{"formula": "m-hafnium(IV) oxide", "case": "defect pair of N on the O site and Sc on the Hf site, charge +1, spin 1/2, on the O site with 3 Hf at a mean 2.08 Å, about C1 symmetry, nucleus: Sc with 6 O at 2.05 to 2.26 Å and 1 N at 2.13 Å, part of the defect, 2.13 Å from the atom with the most spin", "xc": "HSE06", "local spin population from Voronoi analysis [electrons]": -0.003, "s-orbital spin population in the atom's PAW sphere [electrons]": -0.001, "PAW-sphere p spin population of the atom [electrons]": -0.001, "integrated d spin density inside the atomic PAW sphere [electrons]": -0.006}